DFT results

Task: estimate the PBEsol result for AlInAs₂ grown cation-first on GaInAs₂ that is strained by +0.5%.
Answer: magnitude of the barrier strain 0.372 %